Simulation summary

Formula  Space group  Case  Theory  Remark  Result
KAlGeO4  #82  -  SOGGA11  -  volume 18 Å³ per atom
In3Al2P4Sb  #160  -  r²SCAN+D3(BJ)-ATM  -  energy of formation -0.4 eV per atom
MoIr3  #194  -  PET-OMat-S (machine-learned potential)  without LO-TO splitting  top optical phonon 219 cm⁻¹
Ba3SrAg4Se6  #8  -  N12  -  energy of mixing from Ba2Ag2Se3 and Sr2Ag2Se3 in the C2/m structure -6.838 meV/atom
GaAl4N2P3  #119  -3.6% biaxial strain parallel to (001)  r²SCAN  -  lowest optical phonon at the zone centre (negative if imaginary) 88.12 cm⁻¹
HfTa3C2N2  P3m1  -  MACE-MPA-0 (machine-learned potential)  without LO-TO splitting  top optical phonon 452 cm⁻¹
BaY2O4  #227  -  OFR2  doubtful: it includes the strain energy of another functional's geometry  energy of formation -3.4 eV per atom
Hg3STe2  #186  -  PET-OMAD-S (machine-learned potential)  -  volume 31 Å³ per atom